DFT results

r²SCAN gives Ge diffusion along the Cu(111)/N-terminated TiN(111) coincidence interface (coincidence-site match of 4:3 surface cells, θ = 30°, TiN strain -2.4%, -2.4%) (remark: this method missed its lab check; an idealized interface) a migration barrier of the pair of substitutional Ge and a vacancy on Cu sites (along [-101]) of 1.15 eV and a migration barrier of the pair of substitutional Ge and a vacancy on Cu sites (along [1-21]) of 1.15 eV.